compound; space group; method; remark; result; measured
trigonal ZnMgSrSb2O8; #143; MACE-MPA-0 (machine-learned potential); -; "G_Hill 16.12 GPa; VRH-averaged elastic modulus E 44.63 GPa; maximum zone-centre vibrational frequency of the computational cell 897.8 cm^-1; Poisson's ratio (Hill) 0.385; polycrystalline P-wave velocity 4.686 km/s; transverse sound velocity vt of the polycrystalline aggregate 2.029 km/s"; -
orthorhombic ordered SrNi2Mg1.5Zn1.5; #65; PET-OMat-S (machine-learned potential); -; "G_Hill 30.86 GPa; VRH-averaged elastic modulus E 79.21 GPa; maximum zone-centre vibrational frequency of the computational cell 353.8 cm^-1; Poisson's ratio (Hill) 0.283; polycrystalline P-wave velocity 4.495 km/s; transverse sound velocity vt of the polycrystalline aggregate 2.471 km/s"; -
triclinic Bi3SbSe8; #1; PET-MAD-S 1.6+D3(BJ) (machine-learned potential); -; "G_Hill 8.72 GPa; VRH-averaged elastic modulus E 23.29 GPa; maximum zone-centre vibrational frequency of the computational cell 256.9 cm^-1; energy of mixing ΔE_mix (reference states: SbSe2 and BiSe2, both in space group C2/m) 0.677 meV atom⁻¹; Poisson's ratio (Hill) 0.336"; -
trigonal Hf6CN; #149; SevenNet-l3i5 (machine-learned potential); -; "G_Hill 42.74 GPa; VRH-averaged elastic modulus E 114.1 GPa; energy of mixing ΔE_mix (reference states: Hf3N and Hf3C, both in space group P6322) 13.13 meV atom⁻¹; Poisson's ratio (Hill) 0.334; polycrystalline P-wave velocity 3.641 km/s; transverse sound velocity vt of the polycrystalline aggregate 1.816 km/s"; -
monoclinic Al2InAs2Sb; #8; PET-OMAD-S (machine-learned potential); -; "G_Hill 28.63 GPa; VRH-averaged elastic modulus E 73.42 GPa; Poisson's ratio (Hill) 0.282; polycrystalline P-wave velocity 4.529 km/s; transverse sound velocity vt of the polycrystalline aggregate 2.495 km/s; Debye temperature ΘD from the average sound velocity 277.7 K"; -
orthorhombic Co2FeNb3Ti6; #65; r2SCAN; doubtful; "G_Hill 51.21 GPa; VRH-averaged elastic modulus E 137.7 GPa; maximum zone-centre vibrational frequency of the computational cell 276.5 cm^-1; energy of mixing ΔE_mix (reference states: Ti2NbCo and Ti2NbFe, both in space group P4/mmm) -41.79 meV atom⁻¹; Poisson's ratio (Hill) 0.344; polycrystalline P-wave velocity 5.701 km/s"; -
Cu2GeSTe2; Imm2; PET-MAD-S 1.6 (machine-learned potential); -; "G_Hill 22.16 GPa; VRH-averaged elastic modulus E 59.10 GPa; Poisson's ratio (Hill) 0.333; polycrystalline P-wave velocity 3.959 km/s; transverse sound velocity vt of the polycrystalline aggregate 1.980 km/s; Debye temperature ΘD from the average sound velocity 229.8 K"; -
tetragonal PdKCsH4; #119; PET-MAD-S 1.6 (machine-learned potential); -; "G_Hill 4.59 GPa; VRH-averaged elastic modulus E 12.39 GPa; C11 18.23 GPa; C12 11.56 GPa; C13 9.57 GPa; C33 25.94 GPa"; -
hexagonal CdTe; -; PBEsol; -; "G_Hill 13.87 GPa; VRH-averaged elastic modulus E 37.47 GPa; C11 61.32 GPa; C12 35.05 GPa; C13 28.39 GPa; C33 71.51 GPa"; CdTe (F-43m): shear modulus 14.2 GPa, Young's modulus 36.5 GPa (polycrystal, 298 K, hot-pressed Irtran)
orthorhombic HfSc2BaO6; #26; PBEsol; -; "G_Hill 76.58 GPa; VRH-averaged elastic modulus E 199.0 GPa; Poisson's ratio (Hill) 0.299"; -
Cu3Au-type Ir3Hf; -; PBEsol; -; "G_Hill 167.5 GPa; VRH-averaged elastic modulus E 425.0 GPa; C11 447.0 GPa; C12 236.2 GPa; C44 228.5 GPa; Poisson's ratio (Hill) 0.269"; -
orthorhombic GaMg3; #63; PET-OMat-S (machine-learned potential); -; "G_Hill 20.90 GPa; VRH-averaged elastic modulus E 53.59 GPa; Poisson's ratio (Hill) 0.282; polycrystalline P-wave velocity 4.949 km/s; transverse sound velocity vt of the polycrystalline aggregate 2.726 km/s; Debye temperature ΘD from the average sound velocity 327.6 K"; -
Y6GeTe3Se2; C2/m; SevenNet-0 (machine-learned potential); -; "G_Hill 20.71 GPa; VRH-averaged elastic modulus E 56.24 GPa; Poisson's ratio (Hill) 0.357; polycrystalline P-wave velocity 3.983 km/s; transverse sound velocity vt of the polycrystalline aggregate 1.876 km/s; Debye temperature ΘD from the average sound velocity 209.6 K"; -
monoclinic ordered AgInS1.5Te0.5; #5; PBEsol; -; "G_Hill 15.37 GPa; VRH-averaged elastic modulus E 42.24 GPa; Poisson's ratio (Hill) 0.375"; -
Pt4NiAl2Co3; Amm2; EAM (force field); -; "G_Hill 58.19 GPa; VRH-averaged elastic modulus E 158.7 GPa; maximum zone-centre vibrational frequency of the computational cell 306.2 cm^-1; Poisson's ratio (Hill) 0.363; polycrystalline P-wave velocity 4.518 km/s; transverse sound velocity vt of the polycrystalline aggregate 2.094 km/s"; -
tetragonal Rh2YAs2; #129; PET-MAD-S 1.6 (machine-learned potential); -; "G_Hill 29.62 GPa; VRH-averaged elastic modulus E 83.23 GPa; C11 173.3 GPa; C12 124.1 GPa; C13 135.1 GPa; C33 181.0 GPa"; -